Simulation summary

formula  space group  functional  result  experiment
PbHgBr4  C2/m  HSE06  calculated least direct gap 3.02 eV  -
lead metagermanate  Pm-3m  PBE  density 9.22 g/cm³; energy above competing phases 217 meV/atom; cohesive energy 4.48 eV/atom; states at Fermi level 0.04 per eV per atom  PbGeO3 (phase not stated): density 6.54 g/cm³ (single crystal)